Computed values

Compound & System & Theory & Remark & Quadrupole coupling C_Q of ⁷¹Ga [MHz] \\
\hline
underdense amorphous InGaZnO4 of density 5.53 g/cm³ & Ga atom (bonded to 4 O; 3.56 Å from the defect) at interstitial H (charge -1; as H on metal; nearest metals Zn at 1.6 Å, Zn at 1.7 Å, Zn at 2.9 Å, Zn at 3.1 Å and In at 3.3 Å) & HSE06 on r2SCAN geometries & such values missed their lab check; a learned potential made the glass; usually not the lowest form at this charge & 19.7 \\